Relaxed structures from a DFT study of Al(CH3)3 adsorbed on Ru(0001) precovered with 3.1 Me-amd per nm²

They can include metastable forms and reference structures, such as a clean host or a free molecule. Learned potentials proposed many of the starting structures, and made any amorphous part.

A slab (AlC23H54N10Ru100), relaxed in rev-vdW-DF2 with the first 50 atoms held:
188
Lattice="13.5531 0 0 -6.7765 11.7373 0 0 0 30" pbc="T T F"
Ru 0 1.565 6
Ru 2.711 1.565 6
Ru 5.421 1.565 6
Ru 8.132 1.565 6
Ru 10.842 1.565 6
Ru -1.355 3.912 6
Ru 1.355 3.912 6
Ru 4.066 3.912 6
Ru 6.777 3.912 6
Ru 9.487 3.912 6
Ru -2.711 6.26 6
Ru 0 6.26 6
Ru 2.711 6.26 6
Ru 5.421 6.26 6
Ru 8.132 6.26 6
Ru -4.066 8.607 6
Ru -1.355 8.607 6
Ru 1.355 8.607 6
Ru 4.066 8.607 6
Ru 6.776 8.607 6
Ru -5.421 10.955 6
Ru -2.711 10.955 6
Ru 0 10.955 6
Ru 2.711 10.955 6
Ru 5.421 10.955 6
Ru 1.355 0.782 8.138
Ru 4.066 0.782 8.138
Ru 6.777 0.782 8.138
Ru 9.487 0.782 8.138
Ru 12.198 0.782 8.138
Ru 0 3.13 8.138
Ru 2.711 3.13 8.138
Ru 5.421 3.13 8.138
Ru 8.132 3.13 8.138
Ru 10.843 3.13 8.138
Ru -1.355 5.477 8.138
Ru 1.355 5.477 8.138
Ru 4.066 5.477 8.138
Ru 6.777 5.477 8.138
Ru 9.487 5.477 8.138
Ru -2.711 7.825 8.138
Ru 0 7.825 8.138
Ru 2.711 7.825 8.138
Ru 5.421 7.825 8.138
Ru 8.132 7.825 8.138
Ru -4.066 10.172 8.138
Ru -1.355 10.172 8.138
Ru 1.355 10.172 8.138
Ru 4.066 10.172 8.138
Ru 6.777 10.172 8.138
Ru -0.007 1.566 10.256
Ru 2.71 1.56 10.274
Ru 5.429 1.551 10.27
Ru 8.127 1.581 10.294
Ru 10.839 1.56 10.257
Ru -1.351 3.921 10.261
Ru 1.36 3.895 10.278
Ru 4.05 3.923 10.264
Ru 6.782 3.9 10.265
Ru 9.487 3.914 10.269
Ru -2.713 6.258 10.284
Ru -0.004 6.26 10.28
Ru 2.71 6.265 10.265
Ru 5.414 6.272 10.279
Ru 8.144 6.27 10.258
Ru -4.068 8.605 10.276
Ru -1.362 8.607 10.298
Ru 1.354 8.599 10.265
Ru 4.066 8.601 10.3
Ru 6.762 8.597 10.277
Ru -5.423 10.948 10.268
Ru 5.417 10.948 10.26
Ru -2.703 10.96 10.285
Ru -0.011 10.959 10.288
Ru 2.717 10.96 10.267
Ru 4.03 0.822 12.349
Ru 9.504 0.786 12.303
Ru 12.197 0.784 12.291
Ru -0.011 3.116 12.298
Ru 5.44 3.158 12.287
Ru -1.361 5.484 12.326
Ru 4.07 5.451 12.305
Ru 6.754 5.497 12.28
Ru -2.742 7.801 12.338
Ru 8.145 7.849 12.331
Ru -4.087 10.143 12.311
Ru 1.377 10.197 12.286
Ru 6.798 10.155 12.306
Ru 1.342 0.753 12.383
Ru 6.782 0.757 12.422
Ru 2.734 3.079 12.368
Ru 10.873 3.122 12.397
Ru 8.16 3.191 12.37
Ru 1.35 5.439 12.387
Ru 9.487 5.458 12.381
Ru 0.023 7.802 12.38
Ru 2.637 7.827 12.365
Ru 5.381 7.822 12.428
Ru -1.379 10.191 12.408
Ru 4.09 10.185 12.406
N 8.785 4.421 14.235
N 1.312 7.842 14.233
N 3.452 2.005 14.251
H 5.363 2.98 14.304
H 7.069 5.689 14.258
H 1.229 9.986 14.312
N 6.772 0.494 14.519
N 1.546 0.705 14.466
N 10.76 3.245 14.494
N 1.328 5.544 14.483
N 4.905 7.85 14.494
N 4.306 10.093 14.495
N -1.483 10.434 14.502
H 10.641 0.392 14.61
H 4.835 5.76 14.56
H -2.657 8.7 14.624
H 8.491 1.658 14.68
H -0.963 2.274 14.721
H 1.132 3.486 14.708
H 6.687 11.163 14.662
C 2.534 1.358 15.043
C 4.515 2.698 14.977
C 9.761 3.893 15.047
C 7.728 5.123 14.956
C 1.304 6.73 15.043
C 1.293 9.097 14.98
C 4.646 8.985 15.158
C -0.806 11.375 15.168
C 7.666 1.318 15.323
C 1.314 4.368 15.337
C 4.854 6.612 15.265
C -2.309 9.515 15.278
C 3.985 11.269 15.289
C -6.11 11.642 15.304
C 11.831 2.759 15.354
H 4.168 3.637 15.445
H 7.075 4.442 15.533
H 8.126 5.913 15.619
H 0.415 9.164 15.637
H 2.211 9.236 15.568
H 4.988 2.06 15.737
H 7.166 2.225 15.72
H -3.218 10.002 15.686
H 2.284 4.235 15.849
H -5.556 10.84 15.828
H 3.03 11.143 15.836
H -1.245 3.587 15.9
H 3.941 6.547 15.883
H 5.731 6.471 15.924
H 4.765 11.523 16.027
H 0.139 0.517 16.059
H 11.471 2.018 16.089
H 0.528 4.42 16.108
H -1.754 9.05 16.116
H 8.101 0.769 16.178
C 9.682 4.102 16.538
C 1.222 6.891 16.544
C 2.6 1.396 16.552
C 4.767 9.044 16.668
C -0.902 11.44 16.682
H 9.975 5.136 16.794
H 0.18 7.106 16.844
H 3.357 2.082 16.939
H 8.66 3.954 16.913
H 1.838 7.726 16.9
H 5.579 9.738 16.941
H 2.806 0.392 16.961
H 1.623 1.702 16.958
H -1.889 11.12 17.033
H 6.056 0.717 17.059
H 10.347 3.424 17.081
H 1.539 5.988 17.072
H 5.001 8.072 17.108
H 3.853 9.429 17.147
H -0.156 10.779 17.159
H -1.065 4.983 18.451
H -0.536 3.327 18.732
C -0.627 4.318 19.213
H 0.396 4.668 19.421
H 9.558 3.589 19.658
C 9.855 4.026 20.624
H 9.383 5.023 20.674
Al -1.752 4.194 20.825
H 9.396 3.428 21.426
C -0.946 4.217 22.617
H -0.012 4.797 22.663
H -0.69 3.189 22.927
H -1.631 4.61 23.384
